Calculated properties

With MS1, we obtain for ordered AgFeRh4Al1.5Ga0.5 (space group I4/mmm) (remark: doubtful: it includes the strain energy of another functional's geometry) an energy of mixing ΔE_mix (reference states: AgFeRh4Al2 and AgFeRh4Ga2, both in space group P4/mmm) of 1.182 meV per atom.